SiHCl3(ads) → SiCl3(ads) + H(ads) on Si-terminated CoSi2(111), acac-precovered at 3.4 nm⁻², 1.49 nm² cell, acac: acetylacetonate by rev-vdW-DF2 (remark: this method missed its lab check on clean surfaces' barriers; the layer rearranges into a lower form than its reference; the layer has a lower arrangement that the search missed; counts from the reactant's rearranged layer; the barrier may be too low, as DFT didn't follow the whole path; a lower path may have been missed) => activation barrier from the adsorbed reactant 2.14 eV
bond scission of adsorbed CH3F that gives CH3* and F* on rhodium (100) by r²SCAN+rVV10//rev-vdW-DF2 (remark: the same calculation in rev-vdW-DF2 missed its lab check; a lower path, on which other bonds change too, may exist) => activation barrier from the adsorbed reactant 1.35 eV, energy of the transition state relative to the gas-phase reactant 0.99 eV
the reaction HCHO* → CH2* + O* on Ir(100) by optB88-vdW//rev-vdW-DF2 (remark: the same calculation in rev-vdW-DF2 missed its lab check) => activation barrier from the adsorbed reactant 0.70 eV, energy of the transition state relative to the gas-phase reactant -0.67 eV
reaction Ni(iPr-dad)2* → Ni(CH3CH(CH3)NCHCHNC(CH3)CH3)(iPr-dad)* + H* on Al/Ni-terminated NiAl(110) precovered with 0.6 iPr-dad per nm², 1.64 nm² cell, iPr-dad: 1,4-diisopropyl-1,4-diazabutadiene by optB88-vdW//rev-vdW-DF2 (remark: the same calculation in rev-vdW-DF2 missed its lab check on clean surfaces' barriers) => activation barrier from the adsorbed reactant 0.83 eV, energy of the transition state less that on the clean surface, both relative to the gas 0.03 eV